Crystal & Symmetry & Case & Functional & Remark & Result \\
\hline
Fe$_5$S$_6$ & P$\bar{3}$1c, trigonal & - & DFT (PBEsol) & - & mass per unit volume 5.625 g/cc; nearest-neighbor distance averaged over all atoms 2.211 Å; a 5.711 Å; lattice parameter c 9.858 Å; mean bond length between the Fe site and its 6 nearest neighbours 2.265 Å \\
Mo$_2$InGaO$_8$ & Imm2, orthorhombic & under 5 GPa pressure & MN15-L & - & net magnetization 0.17 μB/atom \\
Sn$_2$GeSi & R$\bar{3}$m, rhombohedral & ε$_{biax}$ = +2.4% in the (11$\bar{2}$0) plane & DFT (r2SCAN) & - & V/N 29.0 Å^3/atom \\
TaNb$_3$As$_4$ & P2$_1$/m, monoclinic & under 3 GPa pressure & DFT (LDA) & - & electronic density of states near the Fermi level (within about 0.4 eV) 0.466 states/eV per atom \\
Pt$_2$S$_2$SeTe & P2$_1$/m, monoclinic & - & HSE06+D3(BJ) & - & calculated band gap 0.35 eV \\
Ti$_4$NiAg & P4/mmm, tetragonal & ε$_{biax}$ = +1% in the (110) plane & r2SCAN+rVV10 & - & electronic density of states near the Fermi level (within about 0.2 eV) 0.674 states/eV per atom; E(ε) − E(0) 1.560 meV/atom; average in-plane stress (tensile positive) 1.529 GPa \\
Ga$_5$P$_2$AsSb$_2$ & I$\bar{4}$m2, tetragonal & ε$_{biax}$ = -1% in the (001) plane & DFT (PBEsol) & doubtful: the gap is so narrow that the bands may be inverted & m$_h$* (harmonic average over directions) 0.075 mₑ \\
Cr3Si-type Mo$_3$Al & - & ε$_{biax}$ = +1.5% in the (111) plane & CHGNet 0.3.0 (machine-learned potential) & - & V/N 15.7 Å^3/atom \\
CoPtPd$_6$Si$_8$ & Pm, monoclinic & - & DFT (r2SCAN) & - & electronic density of states near the Fermi level (within about 0.4 eV) 0.251 states/eV per atom \\
Cs$_2$LiYI$_6$ & Fm$\bar{3}$m, cubic & - & hybrid DFT (HSE06) & doubtful & m$_h$* (harmonic average over directions) 0.901 mₑ \\
SrZnGe$_2$O$_6$ & R$\bar{3}$, rhombohedral & - & DFT (PBEsol) & doubtful & m$_h$* (harmonic average over directions) 2.117 mₑ \\
AgZnSeH & R-3m & - & PBEsol+D3(BJ) & - & ΔH$_f$ 0.02 eV per atom \\
Sr$_2$HfPtO$_6$ & Fm$\bar{3}$m, cubic & - & mTASK & - & median ħω of optical transitions 8.537 eV \\
PbH$_4$ & C2/c, monoclinic & under 1 GPa pressure & DD-r2SCANH & - & calculated band gap 6.19 eV \\
Zr$_3$TiSe$_8$ & P$\bar{4}$3m, cubic & - & DFT (LDA) & doubtful: the gap is so narrow that the bands may be inverted & m$_h$* (harmonic average over directions) 0.269 mₑ \\
Nb$_2$MnAu$_9$ & P4/mmm, tetragonal & - & hybrid DFT (HSE06) & doubtful & V/N 17.8 Å^3/atom \\